Σ11 (441)/(-2-25)[1-10] asymmetric tilt grain boundary in fcc Ag
functional: r2SCAN
remark: a lower structure may exist; may depend on the cell's size
shortest Ag-Ag contact: 2.69 angstrom